At the DFT (PBE) level, ordered PbSe0.5Te0.5 (#166) (under biaxial strain of +1% in the (0001) plane) shows a lowest zone-center optical phonon frequency (negative if imaginary) of 10.33 1/cm.

According to PET-OMat-S (machine-learned potential), GdPt5 (P6/mmm) has a lowest zone-center optical phonon frequency (negative if imaginary) of 22.23 1/cm.

At the DFT (PBEsol) level, rocksalt indium(III) nitride (#225) (-0.75% uniaxial deformation along [001]) shows a lowest zone-center optical phonon frequency (negative if imaginary) of 265.6 1/cm.

According to MACE-MPA-0 (machine-learned potential), AlGaYN3 (#44) has a lowest zone-center optical phonon frequency (negative if imaginary) of -277.4 1/cm.

According to DFT (PBE), ordered Mg0.5Zn0.5O (#123) (uniaxial ε_[110] = -2.4%, ε⊥ = 0) has a lowest zone-center optical phonon frequency (negative if imaginary) of 175.6 1/cm and an average ε∞ of 4.231.

According to SevenNet-0 (machine-learned potential), SnMg5O6 (#8) has a lowest zone-center optical phonon frequency (negative if imaginary) of 79.03 1/cm.

According to SevenNet-l3i5 (machine-learned potential), GeZr2O6 (#71) has a lowest zone-center optical phonon frequency (negative if imaginary) of -244.2 1/cm.

According to MACE-MPA-0 (machine-learned potential), ordered Cd0.2Zn0.8O (#44) has a lowest zone-center optical phonon frequency (negative if imaginary) of 58.76 1/cm.